Simulation summary

DFT (r2SCAN) run on Fe2RhPt [I4/mmm] finished: largest atomic moment = 3.37 μB, magnetisation = 0.00 T, size of the spin polarisation at Fermi level = 0.0 %, lead of parallel spins over the best other order = -80 meV per magnetic atom
DFT (r2SCAN) run on MnFeO4 [P312] finished: density = 5.31 g/cm³, energy above competing phases = 53 meV/atom, cohesive energy = 4.87 eV/atom, states at Fermi level = 0.35 per eV per atom
DFT-PBEsol run on Zr5In3B [P63/mcm] finished: density = 7.49 g/cm³, states at Fermi level = 0.65 per eV per atom
DFT (r2SCAN) run on MgReO3 [R3c] finished: largest altermagnetic splitting = 0.19 eV, mean altermagnetic splitting = 0.032 eV, lead of the best altermagnetic order over the best other = 56.6 meV per magnetic atom
DFT (r2SCAN) run on FeAuAl3 [P3m1] finished: formation energy = -0.28 eV per atom
r²SCAN+U run on orthorhombic Cr2Mo3O12 finished: volume = 16.1 Å³ per atom
DFT (r2SCAN) run on Ca5PdSn2 [Fmmm] finished: formation energy = -0.69 eV per atom
DFT-PBE run on TbCoGa5 [P4/mmm] finished: density = 7.67 g/cm³, energy above competing phases = -6 meV/atom, states at Fermi level = 0.30 per eV per atom
DFT (r2SCAN) run on Pd4As2Se7 [P1] finished: volume = 27.3 Å³ per atom
DFT (r2SCAN) run on VIrPt2 [P4/mmm] finished: shear modulus = 149.9 GPa, Young's modulus = 382 GPa
DFT (r2SCAN) run on NaLiTiO3 [C2/c] finished: volume = 11.3 Å³ per atom
DFT (r2SCAN) run on Re4CoSi [I422] finished: density = 17.20 g/cm³, energy above competing phases = 50 meV/atom, cohesive energy = 6.70 eV/atom, states at Fermi level = 0.86 per eV per atom
DFT (r2SCAN) run on Ba4SnTeS4 [I4/mmm] finished: calculated band gap = 0.87 eV
DFT (r2SCAN) run on ZnMnS2 [P-4m2] finished: calculated band gap = 2.61 eV
PBE+U run on alpha-FeF3 finished: largest atomic moment = 4.00 μB, magnetisation = 0.00 T, lead of parallel spins over the best other order = -173 meV per magnetic atom; vs measured: ordered moment = 4.45 μB (rhombohedral, for Fe, neutron diffraction), saturation magnetisation = 0.004 T (300 K, weak ferromagnetic moment)
hybrid DFT (HSE06) run on cubic double perovskite Sr2AlTaO6 finished: calculated band gap = 5.22 eV
DFT (r2SCAN) run on ThNi2Be2 [I4/mmm] finished: density = 8.75 g/cm³, cohesive energy = 4.88 eV/atom, states at Fermi level = 0.553 per eV per atom
DFT (r2SCAN) run on CrAs2O7 [P21] finished: density = 3.85 g/cm³, energy above competing phases = 29 meV/atom, cohesive energy = 4.39 eV/atom
hybrid DFT (HSE06) run on NaLaS2 [R3m] finished: calculated least direct gap = 3.58 eV
the RPA on the volume (on PBEsol's orbitals) run on Y(SeH)Se [P21/m] finished: volume by the RPA = 21.46 Å³ per atom
DFT (r2SCAN) run on CrSiP2N6 [Cm] finished: calculated band gap = 0.00 eV
DFT (r2SCAN) run on Lu2CdTiO6 [Pm] finished: magnetic moment = 0.00 μB per atom
an independent-particle absorption spectrum (r²SCAN+rVV10, shifted to HSE06's gap) run on BaAl2Se4 [I422], gap: HSE06, wavelength: 589, thickness: 500 finished: Abbe number = 19.5
hybrid DFT (HSE06) run on NaCu3Te2 [R-3m] finished: calculated least direct gap = 1.10 eV
DFT (r2SCAN) run on Ni2VReO6 [R3] finished: density = 7.43 g/cm³, energy above competing phases = 72 meV/atom, cohesive energy = 5.56 eV/atom, states at Fermi level = 0.10 per eV per atom
DFT-PBE run on Zr3Pd4Bi4 [P-43m] finished: calculated least direct gap = 0.79 eV
DFT (r2SCAN) run on LaRu3Ge2 [P6/mmm] finished: volume = 17.5 Å³ per atom
DFT-PBE run on Ag3O4 [P21/c] finished: shear modulus = 25 GPa, Young's modulus = 66 GPa
hybrid DFT (HSE06) run on Li2Mg(CO3)2 [R-3] finished: formation energy = -2.02 eV per atom
DFT (r2SCAN) run on RbCdTl2P3 [P42/mmc] finished: density = 5.65 g/cm³, energy above competing phases = 181 meV/atom, cohesive energy = 2.42 eV/atom, states at Fermi level = 0.00 per eV per atom
DFT (r2SCAN) run on Ta2FePtSn2 [P-4m2] finished: density = 12.52 g/cm³, energy above competing phases = -22 meV/atom, cohesive energy = 5.77 eV/atom
r²SCAN+U run on LiMgVF7 [C2] finished: volume = 12.2 Å³ per atom